| Formula | Space group | System | Functional | Result |
|---|---|---|---|---|
| TaS₂ | - | two-dimensional (2D) nanosheet | DFT (PBE) | lattice constant a 3.377 Å; mean distance to the nearest neighbour 2.481 Å; height between the outermost atoms 3.068 Å |
| Sc₂GaAl₃N₆ | Cm, no. 8 | uniaxial strain ε = -1% along [001] | DFT (PBEsol) | lattice constant a 11.69 Å; lattice constant b 3.264 Å; lattice constant c 7.570 Å; density 3.825 g/cm³; mean distance to the nearest neighbour 1.920 Å; shortest distance from Al to its first shell of neighbours 1.841 Å |
| PdNi3Ge2Si2 | Pm | +1.5% biaxial strain in the (010) plane | DFT (PBE) | lattice constant a 5.503 Å; lattice constant b 3.354 Å; lattice constant c 5.974 Å; density 7.288 g/cm³; mean distance to the nearest neighbour 2.362 Å; shortest distance from Pd to its first shell of neighbours 2.380 Å |
| Ga₂AlAs₃ | I4̄m2, no. 119 | uniaxial strain ε = +1% along [110] | DFT (PBE) | lattice constant a 4.081 Å; lattice constant c 17.13 Å; density 4.554 g/cm³; mean distance to the nearest neighbour 2.488 Å; shortest distance from Al to its first shell of neighbours 2.484 Å; longest distance from Al to its first shell of neighbours 2.484 Å |